Computed values

Within r²SCAN+rVV10, VMn [Pm-3m] is found to have a density of 6.81 g/cm³, an energy above competing phases of -59 meV/atom, a cohesive energy of 4.43 eV/atom and a states at Fermi level of 0.58 per eV per atom.